First-principles data

uncharged aqueous species [B(C₆H₆O₇)(OH)(H₂O)], tetrahedral, singlet, ligand bound by 1 alcohol O and 1 carboxyl O, protonated at carboxyl O ×2; ligand, in any protonation state: citrate | B3LYP-D4/C-PCM with no outer waters | highest ν_harm 3827 cm-1
aqueous-phase [Bi(C₃H₄N₂)(H₂O)₇]3+, dodecahedral, singlet, ligand bound by 1 ring N, protonated at ring N; ligand, in any protonation state: imidazole | B3LYP-D4/C-PCM with no outer waters | highest ν_harm 3831 cm-1
aqueous [Ru(C3H5NO2S)(H2O)3]⁺, octahedral, doublet, ligand bound by 1 amine N, 1 carboxyl O and 1 thiol S; ligand, in any protonation state: L-cysteinate | B3LYP-D4/C-PCM with no outer waters | highest ν_harm 3807 cm-1
[SbF₄(H₂O)]⁻ in aqueous solution, distorted square pyramid, spin multiplicity 1 | B3LYP-D4/C-PCM with no outer waters | highest ν_harm 3838 cm-1